| Compound | Space group | Theory | Result |
|---|---|---|---|
| Al3Ti4Zr6Sb3 | No. 189 | r2SCAN | electron occupation of the 4d subshell per zirconium atom 3.2; centroid of the occupied Zr 4d PDOS (EF = 0) -1.74 eV; electron occupation of the 3d subshell per titanium atom 3.0; centroid of the occupied Ti 3d PDOS (EF = 0) -1.41 eV; electron occupation of the 3p subshell per aluminum atom 2.5; centroid of the occupied Al 3p PDOS (EF = 0) -2.13 eV |
| MnPt5 | C2/m | r2SCAN | electron occupation of the 3d subshell per manganese atom 5.5; centroid of the occupied Mn 3d PDOS (EF = 0) -3.02 eV; electron occupation of the 5d subshell per platinum atom 9.0; centroid of the occupied Pt 5d PDOS (EF = 0) -3.41 eV |
| UTlSbO6 | No. 74 | r2SCAN | electron occupation of the 2p subshell per oxygen atom 4.7; VBM-referenced center of mass of the occupied O 2p partial DOS -2.21 eV |
| Al2GaPtSr | No. 107 | r2SCAN | electron occupation of the 5d subshell per platinum atom 9.1; centroid of the occupied Pt 5d PDOS (EF = 0) -3.78 eV; electron occupation of the 4s subshell per gallium atom 1.2; centroid of the occupied Ga 4s PDOS (EF = 0) -6.27 eV; electron occupation of the 4p subshell per gallium atom 2.6; centroid of the occupied Ga 4p PDOS (EF = 0) -2.41 eV |
| Zn11Gd3 | No. 71 | r2SCAN | electron occupation of the 5d subshell per gadolinium atom 3.0; centroid of the occupied Gd 5d PDOS (EF = 0) -2.21 eV; electron occupation of the 4f subshell per gadolinium atom 7.0; centroid of the occupied Gd 4f PDOS (EF = 0) -5.42 eV; electron occupation of the 3d subshell per zinc atom 10; centroid of the occupied Zn 3d PDOS (EF = 0) -7.51 eV |
| La5Al2As | I4/mcm | r2SCAN | electron occupation of the 5d subshell per lanthanum atom 2.2; centroid of the occupied La 5d PDOS (EF = 0) -1.54 eV; electron occupation of the 4f subshell per lanthanum atom 0.1; centroid of the occupied La 4f PDOS (EF = 0) -1.09 eV; electron occupation of the 3p subshell per aluminum atom 2.1; centroid of the occupied Al 3p PDOS (EF = 0) -1.34 eV |
| dhcp samarium | No. 194 | r2SCAN | electron occupation of the 5d subshell per samarium atom 2.2; centroid of the occupied Sm 5d PDOS (EF = 0) -0.94 eV |
| CdNdPO | No. 166 | r2SCAN | electron occupation of the 2p subshell per oxygen atom 4.9; VBM-referenced center of mass of the occupied O 2p partial DOS -3.80 eV |
| C15H12AgN3O3S | No. 2 | r²SCAN+rVV10 | electron occupation of the 4d subshell per silver atom 9.8; VBM-referenced center of mass of the occupied Ag 4d partial DOS -1.86 eV; electron occupation of the 2p subshell per carbon atom 2.8; VBM-referenced center of mass of the occupied C 2p partial DOS -5.47 eV; electron occupation of the 2p subshell per oxygen atom 4.5; VBM-referenced center of mass of the occupied O 2p partial DOS -3.53 eV |
| Cs2MoI5Br | I4mm | r²SCAN+U+rVV10 | electron occupation of the 4p subshell per bromine atom 5.5; centroid of the occupied Br 4p PDOS (EF = 0) -1.78 eV |
| PtIrSr2N | No. 123 | r2SCAN | electron occupation of the 5d subshell per iridium atom 7.7; centroid of the occupied Ir 5d PDOS (EF = 0) -2.63 eV; electron occupation of the 5d subshell per platinum atom 9.6; centroid of the occupied Pt 5d PDOS (EF = 0) -1.60 eV; electron occupation of the 2p subshell per nitrogen atom 4.2; centroid of the occupied N 2p PDOS (EF = 0) -4.96 eV |
| NiLuB4 | No. 55 | r2SCAN | electron occupation of the 5d subshell per lutetium atom 2.2; centroid of the occupied Lu 5d PDOS (EF = 0) -4.76 eV; electron occupation of the 4f subshell per lutetium atom 14; centroid of the occupied Lu 4f PDOS (EF = 0) -4.50 eV; electron occupation of the 3d subshell per nickel atom 8.6; centroid of the occupied Ni 3d PDOS (EF = 0) -2.96 eV |
| Ni3GeAs | Pmmn | r2SCAN | electron occupation of the 3d subshell per nickel atom 8.9; centroid of the occupied Ni 3d PDOS (EF = 0) -2.25 eV; electron occupation of the 4s subshell per germanium atom 1.5; centroid of the occupied Ge 4s PDOS (EF = 0) -9.82 eV; electron occupation of the 4p subshell per germanium atom 3.0; centroid of the occupied Ge 4p PDOS (EF = 0) -4.62 eV |
| RhPTe | No. 198 | r2SCAN | electron occupation of the 4d subshell per rhodium atom 8.2; VBM-referenced center of mass of the occupied Rh 4d partial DOS -2.88 eV; electron occupation of the 3p subshell per phosphorus atom 3.5; VBM-referenced center of mass of the occupied P 3p partial DOS -3.52 eV; electron occupation of the 5s subshell per tellurium atom 1.8; VBM-referenced center of mass of the occupied Te 5s partial DOS -11.87 eV |
| Au3Cu2Pd7 | No. 69 | r2SCAN | electron occupation of the 4d subshell per palladium atom 9.4; centroid of the occupied Pd 4d PDOS (EF = 0) -2.28 eV; electron occupation of the 3d subshell per copper atom 9.8; centroid of the occupied Cu 3d PDOS (EF = 0) -1.96 eV; electron occupation of the 5d subshell per gold atom 9.7; centroid of the occupied Au 5d PDOS (EF = 0) -4.14 eV |
| ZnRa2F6 | No. 139 | r2SCAN | electron occupation of the 3d subshell per zinc atom 9.9; VBM-referenced center of mass of the occupied Zn 3d partial DOS -3.23 eV; electron occupation of the 2p subshell per fluorine atom 5.8; VBM-referenced center of mass of the occupied F 2p partial DOS -2.04 eV |
| CsNbO3 (caesium niobate) | No. 2 | r2SCAN | electron occupation of the 5p subshell per cesium atom 5.9; VBM-referenced center of mass of the occupied Cs 5p partial DOS -6.61 eV; electron occupation of the 4d subshell per niobium atom 2.6; VBM-referenced center of mass of the occupied Nb 4d partial DOS -3.03 eV; electron occupation of the 2p subshell per oxygen atom 4.9; VBM-referenced center of mass of the occupied O 2p partial DOS -1.75 eV |
| Pt5GaSi | P4/mmm | r2SCAN | electron occupation of the 3p subshell per silicon atom 2.8; centroid of the occupied Si 3p PDOS (EF = 0) -4.88 eV |
| Mo4W3Nb4 | No. 12 | r2SCAN | electron occupation of the 4d subshell per niobium atom 4.2; centroid of the occupied Nb 4d PDOS (EF = 0) -2.25 eV; electron occupation of the 5d subshell per tungsten atom 4.9; centroid of the occupied W 5d PDOS (EF = 0) -2.43 eV; electron occupation of the 4d subshell per molybdenum atom 5.2; centroid of the occupied Mo 4d PDOS (EF = 0) -2.42 eV |
| CsRbVSe3 | C2/m | r²SCAN+rVV10 | electron occupation of the 4p subshell per selenium atom 4.8; VBM-referenced center of mass of the occupied Se 4p partial DOS -2.34 eV |
| Sc2Y2BCl5 | No. 12 | r2SCAN | electron occupation of the 4d subshell per yttrium atom 1.9; centroid of the occupied Y 4d PDOS (EF = 0) -2.93 eV; electron occupation of the 3d subshell per scandium atom 1.7; centroid of the occupied Sc 3d PDOS (EF = 0) -2.79 eV; electron occupation of the 2p subshell per boron atom 2.7; centroid of the occupied B 2p PDOS (EF = 0) -1.72 eV |
| PbCaLi | No. 187 | r2SCAN | electron occupation of the 6s subshell per lead atom 1.7; centroid of the occupied Pb 6s PDOS (EF = 0) -8.09 eV; electron occupation of the 6p subshell per lead atom 4.0; centroid of the occupied Pb 6p PDOS (EF = 0) -1.18 eV |
| Sn2CuPtLa | No. 11 | r2SCAN | electron occupation of the 3d subshell per copper atom 9.7; centroid of the occupied Cu 3d PDOS (EF = 0) -3.19 eV; electron occupation of the 5s subshell per tin atom 1.4; centroid of the occupied Sn 5s PDOS (EF = 0) -7.81 eV; electron occupation of the 5p subshell per tin atom 2.9; centroid of the occupied Sn 5p PDOS (EF = 0) -3.13 eV |
| C10H14 | P21/c | r²SCAN+rVV10 | electron occupation of the 2p subshell per carbon atom 3.2; VBM-referenced center of mass of the occupied C 2p partial DOS -4.97 eV; electron occupation of the 1s subshell per hydrogen atom 0.7; VBM-referenced center of mass of the occupied H 1s partial DOS -4.98 eV |
| LuAlO3 (LuAP) | No. 63 | r2SCAN | electron occupation of the 2p subshell per oxygen atom 5.1; VBM-referenced center of mass of the occupied O 2p partial DOS -2.53 eV |
| PdNi3Ca2P4 | No. 115 | r2SCAN | electron occupation of the 3d subshell per nickel atom 8.9; centroid of the occupied Ni 3d PDOS (EF = 0) -2.39 eV; electron occupation of the 4d subshell per palladium atom 9.3; centroid of the occupied Pd 4d PDOS (EF = 0) -3.95 eV; electron occupation of the 3p subshell per phosphorus atom 4.0; centroid of the occupied P 3p PDOS (EF = 0) -4.21 eV |
| Ga4Au3ScLa2 | No. 115 | r2SCAN | electron occupation of the 5d subshell per lanthanum atom 2.1; centroid of the occupied La 5d PDOS (EF = 0) -2.22 eV; electron occupation of the 4f subshell per lanthanum atom 0.2; centroid of the occupied La 4f PDOS (EF = 0) -1.53 eV; electron occupation of the 3d subshell per scandium atom 1.7; centroid of the occupied Sc 3d PDOS (EF = 0) -1.52 eV |
| Y3AuN | Pm-3m | r2SCAN | electron occupation of the 4d subshell per yttrium atom 1.9; centroid of the occupied Y 4d PDOS (EF = 0) -2.12 eV; electron occupation of the 5d subshell per gold atom 9.5; centroid of the occupied Au 5d PDOS (EF = 0) -4.33 eV; electron occupation of the 2p subshell per nitrogen atom 4.2; centroid of the occupied N 2p PDOS (EF = 0) -3.87 eV |
| CaPtGa3 | I4mm | r2SCAN | electron occupation of the 5d subshell per platinum atom 9.1; centroid of the occupied Pt 5d PDOS (EF = 0) -3.65 eV; electron occupation of the 4s subshell per gallium atom 1.2; centroid of the occupied Ga 4s PDOS (EF = 0) -6.54 eV; electron occupation of the 4p subshell per gallium atom 2.3; centroid of the occupied Ga 4p PDOS (EF = 0) -3.42 eV |
| YSc2RhAl3Si2 | Amm2 | r2SCAN | electron occupation of the 4d subshell per yttrium atom 2.3; centroid of the occupied Y 4d PDOS (EF = 0) -2.85 eV; electron occupation of the 3d subshell per scandium atom 1.8; centroid of the occupied Sc 3d PDOS (EF = 0) -2.27 eV; electron occupation of the 4d subshell per rhodium atom 8.4; centroid of the occupied Rh 4d PDOS (EF = 0) -3.13 eV |
| Ga4ZnPd3La2 | No. 115 | r2SCAN | electron occupation of the 5d subshell per lanthanum atom 2.1; centroid of the occupied La 5d PDOS (EF = 0) -2.31 eV; electron occupation of the 4f subshell per lanthanum atom 0.2; centroid of the occupied La 4f PDOS (EF = 0) -1.66 eV; electron occupation of the 4d subshell per palladium atom 9.2; centroid of the occupied Pd 4d PDOS (EF = 0) -3.39 eV |
| RaUP2O8 | No. 15 | r²SCAN+U | electron occupation of the 6d subshell per uranium atom 1.4; VBM-referenced center of mass of the occupied U 6d partial DOS -5.20 eV; electron occupation of the 5f subshell per uranium atom 2.6; VBM-referenced center of mass of the occupied U 5f partial DOS -0.83 eV; electron occupation of the 3p subshell per phosphorus atom 1.0; VBM-referenced center of mass of the occupied P 3p partial DOS -6.31 eV |